Calculated properties

Formula  Space group  Theory  E_f [eV per atom]
C3PaY  P4/mmm, no. 123  r²SCAN  -0.41